DFT results

With r2SCAN+rVV10, we obtain for the reaction [C2H3O2]* + AlMe3 → Me* + [C2H3O2]AlMe2* (AlMe3 = trimethylaluminium) at a full inhibitor layer of acetic acid (bound by AcOH → C2H3O2* + ½ H2; 6.7 per nm²), less one molecule per cell, on Cu(111) (clean surface) (A = 1.48 nm² per cell) a Bader charge of the reacting Cu atom at the transition state of 0.13 e, a Bader charge of the reacting O atom at the transition state of -1.27 e, a Bader charge of the reacting Al atom at the transition state of 2.42 e and a Bader charge of the reacting C atom at the transition state of -0.39 e.